Task: estimate the MACE-MPA-0 (machine-learned potential) result for orthorhombic copper silver oxide (CuAg<sub>3</sub>O<sub>2</sub>) in No. 72.
Answer: ΔH<sub>f</sub> -0.20 eV per atom

Task: estimate the GGA-PBE result for a (10-10) slab of delta′-NbN (d<sub>slab</sub> = 10.3 Å).
Answer: specific surface energy 2.23 J/m²

Task: estimate the HSE06@PBE result for tetragonal ordered Cs<sub>0.5</sub>K<sub>0.5</sub>HF<sub>2</sub> in No. 97 (at a (001) biaxial strain of +1.6%).
Answer: calculated largest gap near E<sub>F</sub> 8.650 eV and calculated HOMO-LUMO energy gap ΔE<sub>HL</sub> 8.650 eV

Task: estimate the GGA-PBE result for trigonal yttrium scandium indium nitride (YScInN<sub>3</sub>) in No. 156.
Answer: B<sub>0</sub> 169 GPa

Task: estimate the GGA-PBEsol result for the (100) surface of ε-Ag3Sn in Pmmn (9.6 Å film).
Answer: mean density of states in a window of roughly ±0.2 eV centred on E<sub>F</sub> 0.241 states/eV per atom

Q: What does GGA-PBE give for Sb substituting for Si (4-fold site) in GeSi5N8 in R-3m (1 in 20)?
A: The cell parameter a is 5.602 Å, the lattice constant c is 13.87 Å, the avg. dopant–NN distance (4 neighbors) is 2.055 Å and the ΔV/V (per-atom volumes) is 2.829 %.

Task: estimate the PBE0@PBE result for the (010) surface of SnSi2Ge3 in Imm2 (6.1 Å film, hydrogen-capped).
Answer: electron affinity 2.59 eV

Q: What does PET-MAD-S 1.6 (machine-learned potential) give for orthorhombic PdAsBr in No. 19?
A: The Voigt–Reuss–Hill shear modulus is 14.40 GPa, the VRH-averaged elastic modulus E is 39.40 GPa and the highest zone-center phonon frequency of the computed cell is 227.2 cm⁻¹.

Task: estimate the r²SCAN result for a neutral tantalum vacancy in orthorhombic tantalum tungsten silicide (TaWSi<sub>4</sub>) in No. 65 (36-atom supercell, referenced to the pure elements).
Answer: E<sub>form</sub> 4.07 eV

Task: estimate the GGA-PBEsol result for monoclinic ordered In<sub>0.5</sub>Ga<sub>0.5</sub>Sb in No. 8.
Answer: cell parameter a 6.311 Å, b-axis length 5.724 Å and lattice constant c 6.266 Å

Task: estimate the GGA-PBE result for a neutral native sulfur interstitial in monoclinic Pb<sub>7</sub>S<sub>6</sub>Se in No. 12 (28-atom supercell).
Answer: calculated largest gap near E<sub>F</sub> 0.382 eV and calculated HOMO-LUMO energy gap ΔE<sub>HL</sub> 0.382 eV

Q: What does GGA-PBEsol give for a (110) slab of tetragonal Ni-Cu compound NiCu in No. 129 (d<sub>slab</sub> = 3.5 Å) (remark: doubtful)?
A: The magnetic moment is 0.27 μ_B/atom.

Task: estimate the MACE-MPA-0 (machine-learned potential) result for neutral interstitial hydrogen in rhombohedral aluminum vanadium carbide (AlVC<sub>2</sub>) in No. 160 (28-atom supercell, referenced to the pure elements).
Answer: E<sub>form</sub> -0.13 eV

Task: estimate the r²SCAN result for cubic Te<sub>3</sub>Se in No. 229 (remark: doubtful: the cell and its end members may not have kept one structure).
Answer: ΔH<sub>mix</sub> from the Pm-3m end members Te and Se 9.201 meV/atom

Q: What does GGA-PBEsol give for orthorhombic cesium rubidium oxide (Cs<sub>5</sub>RbO<sub>6</sub>) in No. 44?
A: The electron effective mass is 0.57 m_e.

Task: estimate the r²SCAN result for titanium at the zirconium position (6-fold site) in cubic zirconium nickel nitride (Zr<sub>4</sub>Ni<sub>2</sub>N) in No. 227 (1/16 substitution).
Answer: cell parameter a 12.12 Å, avg. dopant–NN distance (6 neighbors) 2.557 Å and ΔV/V (per-atom volumes) -1.475 %

Task: estimate the LDA result for silicon at the nitrogen position (site 3 of 5) in rhombohedral yttrium scandium indium nitride (Y<sub>2</sub>Sc<sub>2</sub>InN<sub>5</sub>) in No. 160 (1/15 substitution) (remark: doubtful).
Answer: net μ<sub>spin</sub> per cell 0.000 Bohr magnetons and largest local spin magnetic moment μ<sub>spin</sub> 0.000 Bohr magnetons

Task: estimate the GGA-PBE result for orthorhombic scandium nickel silicide (ScNiSi) in No. 62.
Answer: ΔH<sub>f</sub> -0.89 eV per atom

Q: What does GGA-PBE give for monoclinic vanadium molybdenum hydride (VMoH) in No. 8?
A: The mean density of states in a window of roughly ±0.2 eV centred on E<sub>F</sub> is 0.403 states/eV per atom, the mean Fermi velocity ⟨v<sub>F</sub>⟩ is 5.318 10⁵ m/s, the Voigt–Reuss–Hill shear modulus is 85.08 GPa, the VRH-averaged elastic modulus E is 225.8 GPa, the ν<sub>H</sub> is 0.327 and the v<sub>L</sub> (polycrystal) is 6.541 km s⁻¹.

Q: What does GGA-PBEsol give for cubic Co in No. 225?
A: The magnetic moment is 1.60 μ_B/atom.
In experiments on it, the saturation moment per atom is 1.7 μB (close-packed cubic).

Q: What does PET-OMAD-S+D3(BJ) (machine-learned potential) give for the (11-20) surface of GaBNP in R3m (8.0 Å film)?
A: The specific surface energy is 1.86 J/m².

Task: estimate the GGA-PBEsol result for rhombohedral cadmium scandium oxide (CdSc<sub>2</sub>O<sub>4</sub>) in No. 160.
Answer: ΔH<sub>f</sub> -2.81 eV per atom

Task: estimate the GGA-PBE result for the (100) surface of GaB2As3 in Imm2 (5.4 Å film) (remark: doubtful: the gap is so narrow that the bands may be crossed or inverted).
Answer: calculated smallest direct gap 0.412 eV

Task: estimate the MACE-MPA-0 (machine-learned potential) result for orthorhombic scandium tantalum germanide (ScTaGe<sub>4</sub>) in No. 22.
Answer: Voigt–Reuss–Hill shear modulus 81.99 GPa and VRH-averaged elastic modulus E 205.7 GPa